Simulation summary

monoclinic Dy10 O34 Si9 Ti1 (#8) by derived from HSE06, and from the study of self-trapping (r²SCAN, with the carrier's self-interaction removed), with any spin-orbit correction (remark: 4f levels left out) → calculated band gap, with any spin-orbit shift, less the depth of the self-trapped hole's level 1.66 eV